GaAlP2 in R3m, no. 160; PET-OMAD-S (machine-learned potential); GH: 39.23 GPa; Young's modulus (Voigt–Reuss–Hill average): 100.1 GPa; stiffness matrix element C11: 132.6 GPa; stiffness matrix element C12: 49.16 GPa; stiffness matrix element C13: 36.30 GPa; stiffness matrix element C33: 161.2 GPa
Hg4Bi7Sb in P3m1, no. 156; mBEEF; volume: 31.9 Å^3/atom
RbCaH2F in P4/mmm; r²SCAN; volume: 18.0 Å^3/atom
CsRbHfBr4I2 in Cm, no. 8; GGA-PBEsol (remark: doubtful); CBM effective mass: 1.21 m_e
NbVN2 in Pmm2, no. 25, superlattice with a 1 + 1 repeat; r²SCAN; volume: 9.7 Å^3/atom
InGaAl2Sb2As2 in Cm, no. 8, uniaxial strain ∥ [010]: +3.6%; PET-MAD-S 1.6 (machine-learned potential); lowest q = 0 optical phonon frequency ν_opt (minus sign if imaginary): 44.45 cm^-1
HfTiN2 in Pmmn, no. 59; GGA-PBEsol; incompressibility: 279 GPa
Sr4MnPdO6 in C2/m, no. 12; GGA-PBEsol; calculated band gap: 0.00 eV
Ta4TiW5 in P4/mmm, no. 123; GGA-PBEsol; DOS near EF (about ±0.2 eV): 0.885 states/eV per atom; GH: 73.73 GPa; Young's modulus (Voigt–Reuss–Hill average): 201.5 GPa; stiffness matrix element C11: 365.8 GPa; stiffness matrix element C12: 184.1 GPa; stiffness matrix element C13: 201.9 GPa
SrCaNCl in P-3m1, no. 164; GGA-PBEsol (remark: without LO-TO splitting); top zone-centre optical mode: 480 cm^-1
YGaTe3 in Cmc2_1, no. 36; rVV10 (remark: doubtful: the gap is so narrow that the bands may be inverted); CBM effective mass: 0.38 m_e
GaAlAsSb in Pmc2_1, no. 26, under biaxial strain of +1% in the (100) plane; DFT-LDA; lowest q = 0 optical phonon frequency ν_opt (minus sign if imaginary): 50.07 cm^-1
Ir3Zn in I4/mmm, no. 139; HISS+SOC; calculated band gap: 0.00 eV
BaMnSO in P2_1/m, no. 11, +2% (010) biaxial strain, out-of-plane dimension fixed; r2SCAN+rVV10; largest atomic spin magnetic moment: 3.890 Bohr magnetons; strain-induced change in total energy: 7.906 meV/atom; direction-averaged in-plane stress σip (positive for tension): 3.011 GPa
MnCo4Ga3 in R-3m, no. 166; PET-OMat-S (machine-learned potential); volume: 11.9 Å^3/atom
Y2O2Te (yttrium oxytelluride) in I4/mmm, no. 139, uniaxial strain ∥ [100]: -0.8%; GGA-PBEsol; strain-induced change in total energy: 0.696 meV/atom; σ_uniaxial (tensile > 0): -1.434 GPa